DFT results

interstitial H in amorphous In-W oxide (In:W = 14:1), 156-atom sample no. 5, Fermi level at the conduction band minimum, against ½H2 by HISS (remark: a learned potential made the glass; the activation energy is too high, to judge by measurements on In-Ga-Zn oxides) => formation plus migration energy for long-range diffusion, from the lowest-energy site, charge state +1 0.19 eV
hydroxylated α-cristobalite SiO2(101) (single silanols, 4.9 OH/nm²), band of the bend of OH bonded to Si (mixed with the motion of the slab's own bonds; Si-O stretch of OH bonded to Si; the lower in wavenumber of 2 such; 2 modes per cell) at the reacting site after the step O-H* + HfCl4 → O-HfCl3* + HCl, 1.6 nm² surface cell by GGA-PBEsol (remark: not checked against measurements; the product may have lower forms; less sure, as it couples to atoms that were held; rough, from few k-points) => sum of the two in-plane components of the infrared intensity per cell 390 km/mol
bare Ni(111) surface, etch step CF4(g) → CF3 (on 1 Ni) + F (on 3 Ni) (CF4 breaking its C-F bond), 0.83 nm² supercell by r2SCAN+rVV10 => zero-point vibrational energy correction to the barrier from the adsorbed state -0.10 eV, ΔZPE‡ (separated reactants → TS) -0.09 eV, ZPVE correction to the adsorption energy before reaction 0.01 eV, difference in zero-point vibrational energy between the product and the separated reactants -0.07 eV
baddeleyite (ZrO2), yttrium-on-zirconium substitution, overall spin moment 2 μB when the defect charge is +1, 1 μB when it is 0, metastable arrangement when it is +1 by HSE06 (remark: the same atoms are lower as another defect; such energies were too low in their lab check) => vertical photoluminescence energy for electron capture at charge +1 3.82 eV
short-circuited metal-ferroelectric-metal capacitor with (001)-oriented Pca21 Hf0.5Zr0.5O2 and RuAl(110) electrodes, 8 cation planes thick, ordered alloy, CsCl-type RuAl strained to fit the film, abrupt single-domain model, polarization counted from cubic fluorite, with 1/2 O removed for each outermost cation at its top interface, polarized away from the top interface, planes counted from the interface that the polarization points away from by r2SCAN+rVV10 (remark: not checked against measurements) => electronic density of states D(EF) in cation layer 7 0.0050 per eV per cation, electronic density of states D(EF) in cation layer 8 0.095 per eV per cation
amorphous In-Ga-O with In:Ga = 3:1, O atom (bonded to 2 In and 1 Ga at 1.94 to 2.09 Å), defect-free quenched configuration #7 by HSE06 on r2SCAN geometries (remark: such values missed their lab check; a learned potential made the glass) => C_Q(¹⁷O) 5.42 MHz
rock-salt MgO, hydrogen–titanium complex (H_i–Ti_Mg), charge 0, C3v symmetry, atom: the defect's H, with 1 Ti, 3 Mg and 3 O as neighbours by r²SCAN => Einstein frequency along the stiffest axis (all other atoms fixed) 2034 cm⁻¹, Einstein-oscillator wavenumber ν̃_E for one atom vibrating along its second-stiffest axis in an otherwise rigid lattice 1543 cm⁻¹, ν̃_E (softest axis, all other atoms fixed) 1508 cm⁻¹
GaSb (F-43m) with Zn on 1.56% of the Ga sites (2.7×10²⁰ cm⁻³), periodic array of neutral dopants, at the undoped r2SCAN+rVV10 lattice, no spin-orbit coupling by TASK on r2SCAN geometries (remark: the same calculation in HSE06 missed its lab check) => increase in the optical gap ΔEg,opt (undoped host, rigid bands, equal hole density) 0.322 eV, conductivity effective mass of the undoped host with the same number of holes in the rigid-band model 0.293 m_e, unscreened intraband plasma energy ħω_p of the dopant-free host with the Fermi level rigidly shifted to the same hole density 1.14 eV
In-Ga-Zn oxide (amorphous, 4:1:1 metal atomic ratio), hydroxyl's O at interstitial H (charge +1) by LAK with a full core hole on r2SCAN geometries (remark: such values missed their lab check; a learned potential made the glass; some sites aren't minima in HSE06; some sites include a lasting rearrangement of the glass) => mean O K-edge XAS centroid shift over 30 sites, relative to the same atom in the defect-free structure 1.03 eV, shift in the center of gravity of the O K-edge absorption spectrum relative to the same atom in the defect-free structure, lowest value among 30 sites 0.67 eV, shift of the intensity-weighted mean energy of the oxygen K-edge absorption from the same atom's defect-free value, maximum over 30 sites 1.36 eV, O K-edge NEXAFS centroid shift scatter (1σ, N = 30 sites) 0.20 eV, centroid shift of the O K-edge X-ray absorption, same atom with versus without the defect, mean over 4 sites bonded to 2 In 1.06 eV, ⟨ΔE_centroid⟩ (O K-edge XAS, same atom with defect minus without, mean over the 4 sites bonded to 2 In and 1 Ga) 1.09 eV
the reaction SiH2Cl2* → SiHCl2* + H* on Ni-terminated δ-Ni2Si(100) (axes b < a < c) precovered with 22.9 Ni per nm², 1.05 nm² cell by harmonic transition-state theory on RPBE//rev-vdW-DF2 (remark: an adsorbed state may be short-lived; it may split as it lands; the saddle is mainly another motion than the bond's breaking) => 200 °C forward rate constant, log10(k/s⁻¹) 11.4, 300 °C forward rate constant, log10(k/s⁻¹) 11.6, 400 °C forward rate constant, log10(k/s⁻¹) 11.7
hydroxylated monoclinic HfO2(001), with 7.6 bridging OH per nm², etch step *Hf + *OH + HF(g) + NH3(g) → *Hf-F + H2O(g) + NH3(g) (HF turning OH into H2O, with NH3 as the proton's relay), 1.06 nm² supercell by rev-vdW-DF2//r2SCAN+rVV10 (remark: not checked against measurements; the product is barely a minimum) => reaction energy to the adsorbed products, referenced to the separated reactants, excluding desorption -1.49 eV
wet-chemical scission of the titanium silicate model compound SiF3–OTi(OH)3 at its Si–O linkage by F⁻ in aqueous medium, explicit solvation by 3 further H2O, 1 mol dm⁻³ etchant, associative mechanism as an alternative to the lowest route found by LC-ωPBE-D3(BJ)/SMD//B3LYP-D4 (remark: this method missed its lab check; the metal has fewer neighbors than in many solids, so may react far more easily than its film; the metal may hold too few waters; forms with a further bridge, which can be much lower, were left out) => ΔG‡ at 25 °C (maximum rise in G from the reactants or any prior minimum) 52.5 kJ mol⁻¹
wurtzite GaN (#186), manganese–lithium complex (Mn_Ga–Li_Ga), Cs geometry, charge q = 0 by r²SCAN => average distance between the defect Li atom and 3 neighboring N atoms 1.992 angstrom, net integrated spin magnetization 2 μB
the reaction SiH3F* → SiH3* + F* on Ni/Si-terminated NiSi(010) (axes b < a < c) by harmonic transition-state theory on optB88-vdW//rev-vdW-DF2 (remark: the same calculation in rev-vdW-DF2 missed its lab check on barriers) => 200 °C forward rate constant, log10(k/s⁻¹) 6.2, 300 °C forward rate constant, log10(k/s⁻¹) 7.4, 400 °C forward rate constant, log10(k/s⁻¹) 8.2, log10 of the reactive sticking coefficient at 300 °C -2.6
reaction Rh(cod)(Cp)* → Rh(cyclo[CH2CH2CHCHCH2CHCHCH])(Cp)* + H* on Rh(211) precovered with 7.3 CO per nm², 1.78 nm² cell, cod: 1,5-cyclooctadiene by harmonic transition-state theory on RPBE//rev-vdW-DF2 (remark: an adsorbate's ring lies on the surface, and has nearly left its metal; the barrier may be far too high, as the path may not begin at the reactant's lowest pose; may be too fast, as any rise to the separated fragments isn't counted; the reactant is unbound in this method, so this means little) => 200 °C forward rate constant, log10(k/s⁻¹) -6.2, 300 °C forward rate constant, log10(k/s⁻¹) -3.0, 400 °C forward rate constant, log10(k/s⁻¹) -0.7
adsorbed OOH on Mo(110) with preadsorbed O at 10.7 atoms/nm², supercell area of 1.12 nm² by rev-vdW-DF2 (remark: a bond is so stretched that an adsorbate may be little more than its pieces; a pose with a barely broken bond is lower; includes a transfer of charge that depends on the cell, and is probably overstated; an adsorbed state may be short-lived; the layer has a lower arrangement that the search missed) => q_ads (Bader) -0.75 e, adsorption-induced work function shift Δφ 0.20 eV, highest harmonic wavenumber of the adsorbate 3534 cm⁻¹
lone W adatom on an Cr-doped W(110) surface (1/4 of top-layer sites substituted) by RPBE (remark: the same calculation in r2SCAN+rVV10 missed its lab check on metal adatoms; the slab's magnetism may be an artefact; the added element's arrangement is assumed) => Eb of the adatom relative to the free atom (negative = bound) -6.749 eV
reaction 6/13 ZrAl3(s) + Al(CH3)2Cl(g) → 0.5128 Al4C3(s) + 1/3 AlCl3(s) + 6/13 ZrC(s) + 3 H2(g) by optB88-vdW//rev-vdW-DF2 (remark: this method missed its lab check, putting depositions too far uphill) => reaction energy without zero-point or thermal corrections -0.44 eV, reaction free energy at 200 °C with each gas at 1 bar -1.51 eV, reaction free energy at 300 °C with each gas at 1 bar -1.63 eV, reaction free energy at 400 °C with each gas at 1 bar -1.75 eV
amorphous-phase La2Si2O7, reaction La-O + H2 → La-H + H-O of one molecule with one La-O bond, for the bond with the lowest-lying transition state identified by PBE0-D3(BJ) on r2SCAN+rVV10 geometries (remark: barely checked against measurements; a learned potential made the glass; probably about 0.2 eV too low, to judge by coupled cluster on molecules; the search is unsure in glasses with a metal; the attacked bond doesn't fully break; includes the molecule's move from another atom, where it may react more easily) => ETS − E(lowest state of the molecule beside the bond) 0.35 eV
In-Ga-Zn oxide (amorphous, 1:2:1 metal atomic ratio), Zn atom (bonded to 4 O; 3.53 Å from the defect) at an O vacancy holding one H (charge +1; as H on metal; the missing O was bonded to 1 In, 1 Ga and 1 Zn; nearest metals Ga at 1.8 Å, Zn at 2.3 Å, In at 2.6 Å, Ga at 3.2 Å and Zn at 3.3 Å) by HSE06 on r2SCAN geometries (remark: such values missed their lab check; a learned potential made the glass) => C_Q (e²qQ/h) of ⁶⁷Zn 23.6 MHz
reaction AlH3(N(CH3)3)* → AlH3* + N(CH3)3* on Al-terminated RuAl(100) precovered with 2.5 Me-amd per nm², 1.61 nm² cell, Me-amd: N,N'-dimethylacetamidinate by r2SCAN+rVV10//rev-vdW-DF2 (remark: the same calculation in rev-vdW-DF2 missed its lab check on clean surfaces' barriers; any barrier to entering the layer is left out; only an estimate, as no saddle converged) => transition-state energy relative to the gas-phase reactant -1.13 eV
bare Si0.5Ge0.5(100), with buckled dimers (p(2×2)), Cl atom (in Cl3Ti; bonded to Ti, and to Si of the surface; one of 2 alike) of reacted TiCl4 (split into Cl3Ti (on Ge and Si) and Cl (on Si)), coverage 0.82 per nm² by r2SCAN ΔSCF on r2SCAN+rVV10 geometries (remark: its lab check passed, but had no case like this; one random arrangement of the alloy; other products may be lower) => EB(Cl 2p3/2) (adsorbate-free surface E_vac = 0, calibrated to one experimental line) 204.60 eV
the reaction Ir(cod)(Cp)* + O* → Ir(cyclo[CH2CH2CHCHCH2CHCHCH])(Cp)* + OH* on Ir(100), cod: 1,5-cyclooctadiene by r2SCAN+rVV10//rev-vdW-DF2 (remark: the same calculation in rev-vdW-DF2 missed its lab check) => reaction barrier referenced to the separately adsorbed reactants 1.64 eV
amorphous InGaZnO4 with 6.9 OH/nm², band of the bend of OH bonded to Sn (one mode per cell) at the reacting site after the step O-SnMe3* + H2O → O-SnMe2(OH)* + CH4 (earlier: SnMe4 binds at O-H and loses Me as CH4), 1.2 nm² surface cell by r2SCAN+rVV10 (remark: such values missed their lab check in r2SCAN+rVV10; one small patch, and a learned potential made the glass; the product may have lower forms) => harm. freq. 1125 cm⁻¹, harmonic freq. (deuterated, H → D) 824 cm⁻¹